Relaxed structures from a DFT study of Na on Ca's site next to O on F's site in CaF2 (Fm-3m)

They can include metastable forms, forms that only their symmetry keeps from distorting, and reference structures, such as a clean host or a free molecule. Many lattices were held, and may come from another functional. Learned potentials proposed many of the starting structures, and made any amorphous part.

A supercell with the defect (39 Ca, 79 F, 1 Na and 1 O atoms, charge +2), relaxed in r2SCAN:
120
Lattice="-5.4386 8.1578 8.1578 -8.1578 8.1578 -5.4386 -8.1578 -5.4386 8.1578" pbc="T T T"
F -6.821 6.787 -4.086
F -6.813 4.086 -1.369
F -4.079 4.095 -1.358
F -9.55 6.792 -1.358
F -6.818 6.794 -1.361
F -9.641 9.517 -1.358
Ca -2.681 2.765 -0.022
Ca -10.843 5.416 0.044
Ca -5.446 5.47 -0.034
Ca -8.203 8.119 0.002
Ca -10.872 10.9 0.027
F -4.076 1.42 1.34
F -6.771 3.992 1.334
F -4.022 4.182 1.328
F -1.394 1.359 1.356
F -12.238 4.077 1.374
F -9.494 4.088 1.382
F -6.797 6.746 1.369
F -9.509 6.786 1.392
F -12.205 9.509 1.414
F -9.529 9.501 1.359
F -12.253 12.223 1.353
F -12.187 6.762 1.456
F -6.719 1.312 1.558
O -6.674 -0.062 2.645
Ca -2.749 0.006 2.728
Ca -10.883 2.737 2.728
Ca -5.269 2.903 2.664
Ca -13.606 5.403 2.748
Ca -8.155 5.41 2.732
Ca -13.586 10.895 2.718
Ca -10.84 8.152 2.788
F -6.72 -1.189 4.004
F -14.954 6.805 4.024
F -14.941 9.511 3.986
F -4.077 -1.382 4.132
F -12.219 1.355 4.075
F -4.346 1.363 4.081
F -6.789 3.835 4.081
F -14.976 4.074 4.076
F -12.243 4.077 4.093
F -9.537 4.126 4.116
F -4.039 4.138 4.08
F -6.782 6.709 4.078
F -9.505 6.787 4.105
F -12.235 9.52 4.133
F -9.507 9.516 4.094
F -14.952 12.239 4.075
F -12.247 12.237 4.07
F -15.025 14.971 4.097
F -9.464 1.436 4.15
F -12.241 6.802 4.174
Ca -13.62 2.692 5.413
Ca -16.36 5.438 5.401
Ca -8.126 8.136 5.414
Ca -13.604 8.158 5.442
Ca -16.282 10.851 5.415
Ca -10.874 10.915 5.428
Ca -13.607 13.604 5.431
Ca -10.88 0.009 5.453
Ca -8.282 2.817 5.535
Ca -10.912 5.449 5.47
Ca -5.428 5.436 5.464
Ca -5.279 -0.066 5.609
F -6.794 1.354 6.544
F -6.776 -1.39 6.704
F -14.969 6.78 6.721
F -14.94 9.508 6.738
F -6.814 -4.092 6.804
F -9.497 -1.342 6.802
F -12.242 1.373 6.797
F -9.538 1.397 6.843
F -15.062 4.034 6.755
F -12.304 4.069 6.788
F -6.833 4.091 6.816
F -17.684 6.795 6.782
F -9.494 6.82 6.791
F -6.797 6.791 6.804
F -17.663 9.535 6.796
F -9.465 9.556 6.756
F -17.625 12.193 6.835
F -14.966 12.243 6.792
F -9.576 4.137 6.854
F -12.215 9.531 6.911
F -12.23 6.797 7.048
Ca -10.718 8.232 8.03
Ca -8.153 0.008 8.123
Ca -13.757 5.333 8.054
Ca -16.336 8.153 8.119
Ca -13.666 10.918 8.11
Ca -10.911 2.749 8.166
Ca -8.151 5.453 8.174
Ca -5.449 8.148 8.168
Ca -19.033 10.864 8.196
F -14.998 6.694 9.411
F -15.016 9.585 9.418
F -9.505 -1.328 9.502
F -9.503 1.383 9.504
F -12.24 1.458 9.521
F -14.971 4.004 9.502
F -9.493 4.069 9.535
F -12.235 4.322 9.518
F -17.684 6.795 9.516
F -9.65 6.814 9.534
F -20.404 9.506 9.524
F -17.682 9.505 9.524
F -12.293 7.108 9.789
Ca -10.836 0.071 10.872
Ca -13.603 2.722 10.879
Ca -10.723 5.308 10.948
Ca -16.335 5.403 10.871
Na -14.385 8.141 10.855
Ca -19.035 8.156 10.879
F -12.235 1.408 12.242
F -14.942 4.019 12.227
F -12.214 4.181 12.25
F -17.679 6.803 12.229
F -15.01 6.705 12.297
Ca -13.665 5.39 13.629
F -14.964 4.072 14.963
